chalcopyrite ZnGeP2 (I-42d), gap: HSE06, wavelength: 589, thickness: 500 by r2SCAN with independent particles and HSE06's gap => variation of the optical absorption onset with polarisation 0.08 eV, abs. coeff. (589 nm) 0.00 per μm, photovoltaic efficiency limit for an absorber thickness of 500 nm 11.7 %, electronic contribution to the relative permittivity at the independent-particle level 9.95; vs lab value: electronic permittivity 10.07 (chalcopyrite)